DFT results

Cs2H2SSe [Pm] was studied in WC, where its directional harmonic mean hole mass ⟨1/mh*⟩⁻¹ equals 1.023 m_0. CuAl2Se3Br [Cm] was studied in TPSS (remark: doubtful), where its directional harmonic mean hole mass ⟨1/mh*⟩⁻¹ equals 0.971 m_0. Within PBEsol, Zn2LiNaK2O4 [Cm] (remark: doubtful) is found to have a directional harmonic mean hole mass ⟨1/mh*⟩⁻¹ of 1.244 m_0. Within r2SCAN+D3(BJ)-ATM, Sr2Se3S3 [P1] is found to have a directional harmonic mean hole mass ⟨1/mh*⟩⁻¹ of 0.802 m_0. In2Sc2YN5 [I4/mmm] was studied in r²SCAN, where its directional harmonic mean hole mass ⟨1/mh*⟩⁻¹ equals 0.368 m_0. Within GAM, Mg4Ca2Te5S [C2/m] is found to have a directional harmonic mean hole mass ⟨1/mh*⟩⁻¹ of 0.350 m_0 and a ΔE_mix vs. P-3m1 CaMg2S3 and P-3m1 CaMg2Te3 of 58.13 meV per atom. ZrCs2Br3Cl3 [P1] was studied in rMGGAC (remark: doubtful), where its directional harmonic mean hole mass ⟨1/mh*⟩⁻¹ equals 2.188 m_0. Within WC, Al4GaAs5 [I-4m2] is found to have a directional harmonic mean hole mass ⟨1/mh*⟩⁻¹ of 0.208 m_0. AlAcLi2TeSe2S [P1] was studied in MN15-L, where its directional harmonic mean hole mass ⟨1/mh*⟩⁻¹ equals 0.721 m_0. Within r²SCAN, NaIrSe2 [R-3m] is found to have a directional harmonic mean hole mass ⟨1/mh*⟩⁻¹ of 0.982 m_0. Within TASK, Y4SeS3Te2 [C2] is found to have a directional harmonic mean hole mass ⟨1/mh*⟩⁻¹ of 0.508 m_0. Within r²SCAN, In2Zn3Se6 [R3] is found to have a directional harmonic mean hole mass ⟨1/mh*⟩⁻¹ of 0.390 m_0, a G_VRH of 22.11 GPa, an E_Hill of 56.65 GPa, an elastic tensor component C11 of 75.66 GPa, an elastic tensor component C12 of 32.53 GPa and an elastic tensor component C13 of 20.54 GPa.